compound, symmetry, case, functional, remark, result, expt.
Al1 In1 S3, P6_1, -, r2SCAN, -, electronic dielectric constant 5.01; lowest optical phonon frequency ω_opt(Γ) 43 cm-1; max. Gamma-point phonon frequency (incl. LO/TO splitting) 503 cm-1; average frequency ω_avg of the polar lattice vibrations 176 cm-1, -
C13 P1 Si12, I-4, -, "r²SCAN, from the optical spectrum", -, plasma frequency of the conduction electrons 3.33 eV, -
Cu3 Ge1 In6 Se13 Tl1, R3, temperature: 300, r²SCAN+rVV10, -, κL along c at 300 K (r2SCAN-BTE) 0.32 W/m-K, -
DyScSe3, Pnma, (101) surface, r2SCAN, -, specific surface energy 0.63 J/m2, -
Ag3Cd3Ga11Te20, R3, -, r²SCAN+rVV10, -, ΔEf -0.37 eV/atom, -
Al1 O4 Sb1, I4_1md, -, r2SCAN, -, shear modulus 131 GPa; elastic modulus 328 GPa, -
La2 O13 Ti5, C2, -, r2SCAN, -, volume 11.8 Å3/atom, -
Ca3Ga4O9, Cmm2, -, r2SCAN, -, shear modulus 44 GPa; elastic modulus 115 GPa, -
Fe1 O4 V1(111), P-1, -, r²SCAN+U, -, specific surface energy 0.77 J/m2, -
Cs2 O16 Se7, P3, -, r2SCAN, -, bulk modulus 12 GPa, -
Ge1 Se4 Si1, I-4, -, r²SCAN+rVV10, -, shear modulus 16 GPa; elastic modulus 40 GPa, -
Co3Ga3O8, R-3m, -, r2SCAN, -, volume 10.1 Å3/atom, -
As1 Cl6 Rb1, F-43m, -, r²SCAN+rVV10, -, ΔEf -1.11 eV/atom, -
CuAlAs4, P41, "gap: HSE06, wavelength: 589, thickness: 500", "r²SCAN with independent particles and HSE06's gap, at long wavelengths", -, zero-frequency IPA refractive index n(0) 3.41; Δn(ω→0) in the IPA 0.055, -
TiVC2, P-3m1, (10-14) surface, r2SCAN, -, specific surface energy 1.49 J/m2, -
Ca2 Cu1 Ni2 O12 V3, Iba2, -, r²SCAN+U, the magnetic order is undecided, largest atom-resolved magnetic moment 1.69 μB; magnetic polarization J 0.00 T; E(lowest non-FM order) − E(FM) -1 meV per magnetic atom, -
Be1 S2(201), Pa-3, -, r2SCAN, -, specific surface energy 0.20 J/m2, -
O4 V1 Zn2, Imma, -, r²SCAN+U, -, shear modulus 63 GPa; elastic modulus 168 GPa, -
MgAl2SiN4, P21, -, r²SCAN+rVV10, -, calculated density 3.23 g/cm³; formation energy ΔEcp relative to the most competing phases 23 meV per atom; atomisation energy per atom 5.69 eV/atom, -
Ag4 Al4 Ba1(112), I422, -, r2SCAN, -, specific surface energy 0.92 J/m2, -
rutile GeO2, P4_2/mnm, -, HSE06, -, calculated direct band gap 3.74 eV, "optical gap 5.35 eV (rutile, direct-allowed transition)"
Cu1 Sb1 Sn2 Te4, R3m, -, r2SCAN, -, bulk modulus 48 GPa, -
Co4 Ge2 Mn1 V1, I4_1/amd, -, r2SCAN, -, volume 11.7 Å3/atom, -
Co1 Na1 O2, Pna2_1, -, r²SCAN+U, -, MFP above which phonons contribute half of κL at 300 K from the Boltzmann transport equation with r²SCAN+U 15.4 nm; r2SCAN+U BTE 4ph share of heat-carrying phonon scattering at T = 300 K 16.0 %, -